According to HSE06, RhZn2Ga (P4/mmm) (on the lattice of RhCu2Ga) has a near-Fermi-level density of states (DOS, window half-width ≈ 0.2 eV) of 0.290 states/eV per atom and an average Fermi velocity of 9.948 10⁵ m/s. At the rVV10 level, TiS2 (R-3m) shows a near-Fermi-level density of states (DOS, window half-width ≈ 0.2 eV) of 0.135 states/eV per atom. At the HSE06 level, Au5InSb (P4/mmm) shows a near-Fermi-level density of states (DOS, window half-width ≈ 0.2 eV) of 0.315 states/eV per atom. According to HSE06, Ga2AlNAs2 (P3m1) (on the lattice of In2AlNAs2) has a near-Fermi-level density of states (DOS, window half-width ≈ 0.2 eV) of 0.088 states/eV per atom. According to r2SCAN, ZnPd2In (Fm-3m) has a near-Fermi-level density of states (DOS, window half-width ≈ 0.2 eV) of 0.340 states/eV per atom, an average Fermi velocity of 10.58 10⁵ m/s, a direction-averaged Drude plasma frequency of 8.113 eV and a direction-averaged resistivity scaling figure of merit (ρ0λ) of 8.193 10⁻¹⁶ Ω m². At the PBEsol level, PbGe3Si6 (Imm2) shows a near-Fermi-level density of states (DOS, window half-width ≈ 0.2 eV) of 0.109 states/eV per atom, a Hill-averaged shear modulus GH of 41.24 GPa, a Young's modulus E in the Hill approximation of 104.6 GPa, a VRH Poisson's ratio of 0.268, a polycrystalline longitudinal elastic wave velocity vl of 5.439 km s⁻¹ and a transverse sound velocity vt of the polycrystalline aggregate of 3.061 km s⁻¹. At the r2SCAN level, ZrVAg (P4/nmm) (at 7.5 GPa) shows a near-Fermi-level density of states (DOS, window half-width ≈ 0.2 eV) of 0.757 states/eV per atom. At the r2SCAN level, ScLa2Y (I-4m2) (remark: doubtful: the average over energy may be far from the value at the Fermi level itself, and can even change the other way) shows a near-Fermi-level density of states (DOS, window half-width ≈ 0.2 eV) of 1.825 states/eV per atom. According to PBEsol, In3Ga (Pm-3m) has a near-Fermi-level density of states (DOS, window half-width ≈ 0.2 eV) of 0.464 states/eV per atom. According to HSE06, Ru5TiSi4 (P4/mmm) has a near-Fermi-level density of states (DOS, window half-width ≈ 0.2 eV) of 0.121 states/eV per atom. At the PBEsol level, B2 CoFe (Pm-3m) (+2.4% biaxial strain in the (110) plane) shows a near-Fermi-level density of states (DOS, window half-width ≈ 0.2 eV) of 0.775 states/eV per atom, an average Fermi velocity of 3.710 10⁵ m/s, a spin polarization near EF of -60.03 %, a max. atomic spin moment ms of 2.799 μ_B, an E_strain of 16.19 meV/atom and a mean in-plane stress σ∥ (positive = tensile) of 9.200 GPa. In the lab, unstrained CoFe (Pm-3m) shows an ordered moment of 2.9 μB (for Fe, ordered alloy, neutron diffraction and magnetometer). According to r2SCAN, Ti4RhIn (P4/mmm) has a near-Fermi-level density of states (DOS, window half-width ≈ 0.2 eV) of 0.590 states/eV per atom. According to r2SCAN+D3(BJ)+SOC, WPtCu (P4/nmm) (+2% biaxial strain in the (110) plane) has a near-Fermi-level density of states (DOS, window half-width ≈ 0.2 eV) of 0.431 states/eV per atom, an E_strain of 8.384 meV/atom and a mean in-plane stress σ∥ (positive = tensile) of 4.584 GPa. According to rev-vdW-DF2, Ru5Al (P-6m2) has a near-Fermi-level density of states (DOS, window half-width ≈ 0.2 eV) of 0.753 states/eV per atom. At the WC level, A15 Nb3Si (Pm-3n) (+1% uniaxial strain along [110], other dimensions held) shows a near-Fermi-level density of states (DOS, window half-width ≈ 0.2 eV) of 1.378 states/eV per atom. According to optB86b-vdW, La2PtZnN (P4/mmm) has a near-Fermi-level density of states (DOS, window half-width ≈ 0.2 eV) of 0.511 states/eV per atom. At the mBEEF level, CaScCu2Pb2 (P-3m1) shows a near-Fermi-level density of states (DOS, window half-width ≈ 0.2 eV) of 0.422 states/eV per atom. According to PBEsol, AlHf2Ti (P4/mmm) has a near-Fermi-level density of states (DOS, window half-width ≈ 0.2 eV) of 1.070 states/eV per atom and an average Fermi velocity of 3.293 10⁵ m/s. According to MS-PBEl, LaAuGa2 (R-3m) (-3% biaxial strain in the (0001) plane) has a near-Fermi-level density of states (DOS, window half-width ≈ 0.2 eV) of 0.486 states/eV per atom, an average Fermi velocity of 5.739 10⁵ m/s, an E_strain of 21.06 meV/atom and a mean in-plane stress σ∥ (positive = tensile) of -5.430 GPa. At the revTPSS level, Cu3Pt (Pmm2) shows a near-Fermi-level density of states (DOS, window half-width ≈ 0.2 eV) of 0.325 states/eV per atom and an average Fermi velocity of 6.481 10⁵ m/s. At the OFR2 level, NbWV4 (F-43m) (on the lattice of MnWV4) shows a near-Fermi-level density of states (DOS, window half-width ≈ 0.2 eV) of 0.458 states/eV per atom. At the PBEsol level, Mn2CoSn (F-43m) (-1.2% uniaxial strain along [111]) (remark: doubtful) shows a near-Fermi-level density of states (DOS, window half-width ≈ 0.2 eV) of 1.045 states/eV per atom, an average Fermi velocity of 1.033 10⁵ m/s, a spin polarization near EF of 86.95 %, a max. atomic spin moment ms of 2.934 μ_B, an E_strain of 1.389 meV/atom and a uniaxial normal stress (compression negative) of -3.159 GPa. According to PBEsol, LaRh2Si2P (I4/mmm) has a near-Fermi-level density of states (DOS, window half-width ≈ 0.2 eV) of 0.455 states/eV per atom, a Hill-averaged shear modulus GH of 29.77 GPa, a Young's modulus E in the Hill approximation of 82.53 GPa, a single-crystal elastic constant C11 of 192.4 GPa, a single-crystal elastic constant C12 of 127.2 GPa and a single-crystal elastic constant C13 of 70.16 GPa. At the PBEsol+SOC level, Mn2Sn (I4/mmm) shows a near-Fermi-level density of states (DOS, window half-width ≈ 0.2 eV) of 1.104 states/eV per atom, a max. atomic spin moment ms of 2.091 μ_B and a magnitude of the largest atomic orbital magnetic moment of 0.004 μ_B. At the LDA level, Zr3MnO (Pm-3m) shows a near-Fermi-level density of states (DOS, window half-width ≈ 0.2 eV) of 0.912 states/eV per atom, a spin polarization near EF of -14.23 % and a max. atomic spin moment ms of 3.160 μ_B. According to vdW-DF-cx, GaAl3N2As2 (P3m1) has a near-Fermi-level density of states (DOS, window half-width ≈ 0.2 eV) of 0.080 states/eV per atom. According to LAK, CoCuAl2 (P4/mmm) (on the lattice of TiCuAl2) has a near-Fermi-level density of states (DOS, window half-width ≈ 0.2 eV) of 0.348 states/eV per atom, an average Fermi velocity of 6.132 10⁵ m/s, a spin polarization near EF of -21.38 % and a max. atomic spin moment ms of 1.635 μ_B. According to r2SCAN+rVV10, ScZnIn2 (P4/mmm) has a near-Fermi-level density of states (DOS, window half-width ≈ 0.2 eV) of 0.305 states/eV per atom and an average Fermi velocity of 8.402 10⁵ m/s. According to MS0, Pt3Li2 (P-3m1) (on the lattice of Pt3Ag2) has a near-Fermi-level density of states (DOS, window half-width ≈ 0.2 eV) of 0.427 states/eV per atom. At the HSE06 level, In2Ga2N3As (Pmm2) shows a near-Fermi-level density of states (DOS, window half-width ≈ 0.2 eV) of 0.083 states/eV per atom. According to r2SCAN, WMoRu4Ir2 (Amm2) has a near-Fermi-level density of states (DOS, window half-width ≈ 0.2 eV) of 0.597 states/eV per atom. At the r2SCAN level, Sc2Zn (I4/mmm) shows a near-Fermi-level density of states (DOS, window half-width ≈ 0.2 eV) of 1.233 states/eV per atom, an average Fermi velocity of 2.040 10⁵ m/s, a direction-averaged Drude plasma frequency of 2.825 eV, a ħω_p,ab of 2.611 eV, a c-axis unscreened plasma energy of 3.209 eV and a direction-averaged resistivity scaling figure of merit (ρ0λ) of 17.45 10⁻¹⁶ Ω m².